{"compound": "Mg3V2O8", "space_group": "Cmce", "system": "+1.5% biaxial strain in the (100) plane, other dimensions held", "method": "r2SCAN meta-GGA", "E(ε) − E(0) [meV per atom]": 4.527, "mean in-plane stress σ∥ (positive = tensile) [GPa]": 4.289}
{"compound": "K2NaInI4", "space_group": "P2/m", "system": "+1.5% uniaxial strain along [010], other dimensions held", "method": "mBEEF", "E(ε) − E(0) [meV per atom]": 0.680, "applied uniaxial stress (σ > 0 for tension) [GPa]": 0.384}
{"compound": "α-CaF2", "system": "+1.12% shear strain between [110] and [001]", "method": "SevenNet-l3i5 (machine-learned potential)", "E(ε) − E(0) [meV per atom]": 0.155, "shear stress τ [GPa]": 0.315}
{"compound": "O3-type NaCoO2", "system": "-2% biaxial strain in the (0001) plane", "method": "DFT (PBEsol)", "E(ε) − E(0) [meV per atom]": 9.233}
{"compound": "Cs2SrPb2Se4", "space_group": "C2/m", "system": "-1% biaxial strain in the (001) plane", "method": "r2SCAN+rVV10", "E(ε) − E(0) [meV per atom]": 1.005, "mean in-plane stress σ∥ (positive = tensile) [GPa]": -0.455}
{"compound": "zinc-blende BeS", "space_group": "F-43m", "system": "-1.5% biaxial strain in the (111) plane, other dimensions held", "method": "WC", "E(ε) − E(0) [meV per atom]": 5.706, "mean in-plane stress σ∥ (positive = tensile) [GPa]": -3.990}
{"compound": "beta-NaS", "space_group": "P63/mmc", "system": "+2% biaxial strain in the (0001) plane", "method": "PET-OMat-S (machine-learned potential)", "E(ε) − E(0) [meV per atom]": 3.817, "mean in-plane stress σ∥ (positive = tensile) [GPa]": 1.302}
{"compound": "Zn3CdSSe2Te", "space_group": "P1", "system": "+1.6% uniaxial strain along [001]", "method": "Stillinger-Weber (force field)", "E(ε) − E(0) [meV per atom]": 1.704, "applied uniaxial stress (σ > 0 for tension) [GPa]": 1.390}
{"compound": "ScGaN2", "space_group": "R-3m", "system": "-1% uniaxial strain along [0001]", "method": "r2SCAN+rVV10", "E(ε) − E(0) [meV per atom]": 1.438, "applied uniaxial stress (σ > 0 for tension) [GPa]": -4.277}
{"compound": "Ba3Sn2O7", "space_group": "Cmmm", "system": "+2% biaxial strain in the (001) plane", "method": "DFT (PBEsol)", "E(ε) − E(0) [meV per atom]": 5.786, "mean in-plane stress σ∥ (positive = tensile) [GPa]": 2.753}
{"compound": "RbKAlF5", "space_group": "Pmmm", "system": "+3% shear strain between [010] and [100]", "method": "r2SCAN meta-GGA", "E(ε) − E(0) [meV per atom]": 0.727, "shear stress τ [GPa]": 0.458}
{"compound": "γ-H4NBr", "space_group": "P4/nmm", "system": "+0.75% uniaxial strain along [100]", "method": "PBEsol+D3", "E(ε) − E(0) [meV per atom]": 0.074, "applied uniaxial stress (σ > 0 for tension) [GPa]": 0.303}